| Formula | Symmetry | Theory | Remark | ΔH_f [eV/atom] |
|---|---|---|---|---|
| ScTiN | P-6m2, no. 187 | TPSS | doubtful: it includes the strain energy of another functional's geometry | -1.20 |